Simulation summary

Q: What does GGA-PBEsol give for the (001) surface of scheelite LuNbO4 in I41/a (5.4 Å film)?
A: The ionization potential is 7.37 eV.